Compound	Space group	System	Theory	Remark	ΔE<sub>f</sub> [eV]
AgH<sub>2</sub>SO<sub>5</sub>	No. 2	neutral H-site vacancy (site 1 of 2), 36-atom supercell, elemental reference states	DFT-LDA	doubtful: it includes the strain energy of another functional's geometry	2.94
B1 UAs	-	neutral As-site vacancy, 32-atom cell, As-rich growth conditions	r2SCAN meta-GGA	doubtful: it includes the strain energy of another functional's geometry	3.81